Ti2VFe (110) (P4/mmm, tetragonal), film thickness 6.2 Å / PBEsol (remark: doubtful) / work function 4.36 eV